stannite Cu₂GeS₄Zn [I-42m, No. 121], neutral native Cu interstitial, 32-atom cell, from the pure elements by PBEsol -> formation energy 1.88 eV
Ta3GeSi5 [C2], neutral Si-on-Ta antisite (10-fold site), 27-atom cell, from the pure elements by PET-OMat-S (machine-learned potential) -> formation energy 4.09 eV
Ga₂PSb [R3m, No. 160], neutral H interstitial, 28-atom cell, from the pure elements by PBE -> formation energy 1.07 eV
scandium aluminum nitride (ScAl₅N₆) [R3, No. 146], neutral N vacancy (site 1 of 4), 24-atom cell, from the pure elements by rev-vdW-DF2 (remark: doubtful: it includes the strain energy of another functional's geometry) -> formation energy 5.98 eV
CNb₂S MAX phase, neutral C-on-S antisite defect, 32-atom cell, from the pure elements by SevenNet-0 (machine-learned potential) -> formation energy 1.38 eV
TiCrC2 [R-3m], neutral Ti vacancy, 28-atom cell, from the pure elements by PBEsol -> formation energy 5.70 eV
Hf2InC MAX phase [P63/mmc], neutral Hf-on-In antisite, 32-atom cell, from the pure elements by PBEsol -> formation energy 1.61 eV
Ti4C3N [R-3m], neutral C vacancy (site 2 of 2), 32-atom cell, from the pure elements by PBE -> formation energy 1.01 eV
CsYCdSe3 [Cmcm], neutral Se vacancy (4-fold site), 36-atom cell, from the pure elements by WC (remark: doubtful: it includes the strain energy of another functional's geometry) -> formation energy 2.49 eV
RuIn2 [Fddd], neutral Ru vacancy, 24-atom cell, In-rich by PBEsol -> formation energy 0.94 eV
L10 AuCu [P4/mmm, No. 123], neutral Au-on-Cu antisite defect, 32-atom cell, Au-rich by PET-OMat-S (machine-learned potential) -> formation energy 0.19 eV
Pb₅S₂Se₃ [C2/m, No. 12], neutral Pb-on-Se antisite defect (site 1 of 2), 30-atom cell, from the pure elements by PBEsol (remark: doubtful) -> formation energy 2.59 eV